Computed values

compound & space group & theory & remark & conduction-band effective mass [m_e] \\
\hline
Be$_5$SSe$_4$ & R3m & r²SCAN & - & 0.35 \\
Rb2Au2HfS4 & C222 & HLE17 & - & 0.41 \\
HgCd$_2$SSe$_2$ & P3m1 & r²SCAN+D3(BJ)+SOC & doubtful: the gap is so narrow that the bands may be inverted & 0.05 \\
CaSnTi$_2$O$_6$ & Amm2 & PBEsol & doubtful & 1.20 \\